Simulation summary

* Au3Sb4Sc3 [I-43d]: r2SCAN, Reuss's bound at 300 K r2SCAN Reuss-averaged bulk modulus at 300 K 85.3 GPa
* Cs5NiO6 [P-1]: r2SCAN+U density 4.55 g/cc, energy relative to competing phases 17 meV atom⁻¹
* Hf2O8SiTi [I-4]: DFT-r2SCAN magnetic moment 0.00 μ_B/atom
* Cu2ZnBr4 [I-42m]: r2SCAN+rVV10 magnetic moment 0.00 μ_B/atom
* InPd [Pm-3m]: DFT-r2SCAN imaginary part of the interband dielectric function averaged over 800–2500 nm 1.8, average C_abs/V of a small sphere in water (λ = 700–1350 nm) 3.7 μm² per μm³, average C_abs/V of a small sphere in water (λ = 400–700 nm) 29.3 μm² per μm³
* HgTe2Zn [P-4m2]: DFT-HSE06 computed band gap 0.90 eV
* CMgN2 [R-3m]: DFT-HSE06 computed band gap 5.05 eV
* Na4Pd2O [Pmma]: DFT-r2SCAN phonon-limited resistivity at 300 K along the most conductive direction (r2SCAN, with any spin-orbit correction) 7.83 micro-ohm cm